Compound, Case, Theory, Remark, Apparent activation energy relative to the separated reactants [eV], Ea from the adsorbed state [eV], "Shift of the transition-state energy by the inhibitor, inhibited less uninhibited surface, each at its best site [eV]"
methylated amorphous SiO2 with 2.8 Si-CH3/nm² and 1.4 OH/nm² (model of SiOCH), "reaction C-H* + RuO4 → C-(RuO4·H)* at a full inhibitor layer of butyltrihydroxysilane (bound by Si(nBu)(OH)3 → SiC4H11O3* + H*; 2.8 per nm²), 1.45 nm² supercell", ωB97M-V//r2SCAN+rVV10, not checked against measurements; an unconfirmed saddle; one patch of a glass that a learned potential made; the slab may have a lower form, 0.99, 1.49, 0.20